Simulation summary

P at the Σ13 (510)[001] symmetric tilt grain boundary in bcc Mo, substituting for Mo 1.3 Å from the boundary plane, one solute atom per 0.76 nm² by r²SCAN (remark: this method missed its lab check) -> energy of the segregated solute minus that of the solute on a substitutional site in bulk Mo -1.93 eV